{"formula": "a-InZnO (In:Zn = 5:1)", "case": "O atom (bonded to 3 In and 1 Zn; 3.75 Å from the defect) at interstitial H (charge -1; as a hydroxyl; nearest metals In at 2.7 Å, In at 2.8 Å, In at 2.8 Å, In at 2.8 Å and In at 2.9 Å)", "xc": "LAK on r2SCAN geometries", "remark": "such values missed their lab check; a learned potential made the glass; metals trap two of the electrons, and in HSE06 such forms are almost never as stable as charge +1; includes a lasting rearrangement of the glass; the sign means little, as η is near 1", "¹⁷O quadrupolar coupling constant C_Q [MHz]": 3.07}